First-principles data

LiBaGdS₃ [No. 12] by HSE06 -> theoretical VBM–CBM gap 2.6 eV
LaIrSbO₆ [No. 149] by HSE06 -> theoretical VBM–CBM gap 1.6 eV
La2Pt3GaAl4 [P-4m2] by r2SCAN -> theoretical VBM–CBM gap 0.0 eV
NaTlI₂ [No. 166] by HSE06 -> theoretical VBM–CBM gap 3.3 eV
Li₃Ca₂USe₆ [No. 12] by HSE06 -> theoretical VBM–CBM gap 2.4 eV
K₂Co₂PdO₆ [No. 12] by HSE06 -> theoretical VBM–CBM gap 3.5 eV
K₃NdDy₂O₆ [No. 12] by HSE06 (remark: 4f levels left out) -> theoretical VBM–CBM gap 5.3 eV
Hf2Si [P63/mmc] by r2SCAN -> theoretical VBM–CBM gap 0.0 eV